crystal & symmetry & system & method & result \\
\hline
Fe2MgO3 & - & slab model of the (001) surface, ≈13-Å-thick layer & PBE+D2 & net spin moment 1.32 μB per atom \\
InSc5N6 & C2/m, monoclinic & (100) face, d_slab = 4.8 Å & DFT-PBEsol & surface energy σ 3.17 J/m2 \\